DFT results

| crystal | symmetry | case | theory | result |
|---|---|---|---|---|
| K2ZrCl4Br2 | #87 | - | SevenNet-0 (machine-learned potential) | Hill shear modulus 3.01 GPa; Hill Young's modulus E_H 7.93 GPa; single-crystal elastic constant C11 10.67 GPa; single-crystal elastic constant C12 3.41 GPa; single-crystal elastic constant C13 6.25 GPa; single-crystal elastic constant C33 14.46 GPa |
| Pd3AuSn2Sb6 | #148 | - | BEEF-vdW | D(E) averaged from about 0.4 eV below to about 0.4 eV above E_F 0.496 states/eV per atom |
| C7H10O5 | P1 | at 4 GPa | rVV10 | minimum optical phonon frequency ω_min at the Γ point (imaginary modes negative) 103.5 cm⁻¹ |
| Ag12CuAu | #65 | - | PBEsol | average volume per atom 16.3 Å³/atom |